formula	system	method	remark	result
CF3CHO adsorbate on Ir(211)	-	detailed balance with unit sticking on RPBE//rev-vdW-DF2	the same calculation in rev-vdW-DF2 missed its lab check on binding energies	log10 k_des (s⁻¹) at 200 °C 7.7; log10 k_des (s⁻¹) at 300 °C 9.5; log10 k_des (s⁻¹) at 400 °C 10.7
gaseous BH3(PMe3)	name: trihydrido(trimethylphosphine)boron	ωB97M-V without VV10//ωB97X-D3(BJ)	not checked against measurements	isotropic static electronic polarizability 12.4 Å3